Simulation summary

When gaseous Mg(OH)(acac) (name: (acetylacetonato)(hydroxo)magnesium) is calculated with CCSD(T)//ωB97X-D3(BJ) (remark: not checked against measurements), the VIE is 9.03 eV, the adiabatic ionisation energy is 8.58 eV, the EA_ad is 0.33 eV and the E(neutral) − E(anion) at the anion's equilibrium geometry is 0.59 eV.